Task: estimate the r2SCAN result for calcium orthogermanate (Ca2GeO4) in Imma.
Answer: shear modulus 61 GPa and Young's modulus 157 GPa

Q: What does strained cells' levels (r2SCAN, without spin-orbit coupling) give for MgZn2S3 in Cmc2_1?
A: The electrons' deformation potential is 5.7 eV.

Q: What does Boltzmann equation in r2SCAN+U give for Cu3SiO5 in C2/m (temperature: 300) (remark: without scattering by spins)?
A: The mean lattice thermal conductivity in r2SCAN+U at 300 K is 4.34 W/(m K), the lattice thermal conductivity in its worst direction at 300 K by the Boltzmann equation in r2SCAN+U is 2.59 W/(m K) and the ratio of the best direction's lattice thermal conductivity to the worst's at 300 K by the Boltzmann equation in r2SCAN+U is 2.70.

Task: estimate the r2SCAN+rVV10 result for La2Si3 in Imm2.
Answer: net moment 0.00 μB/atom

Q: What does r2SCAN give for a (001)-oriented surface of NbMo3 in Immm?
A: The surface energy is 2.92 J/m2.

Task: estimate the r2SCAN result for BaCu2Al3 in Cmcm.
Answer: density 5.02 g/cm³, energy above competing phases -40 meV/atom, cohesive energy 3.77 eV/atom and states at Fermi level 0.21 per eV per atom

Task: estimate the r2SCANh result for Li7NbO6 in R3.
Answer: volume 9.1 Å³/atom

Task: estimate the linear response in r2SCAN result for antiperovskite La3InN in Pm-3m.
Answer: electron-phonon coupling λ 0.32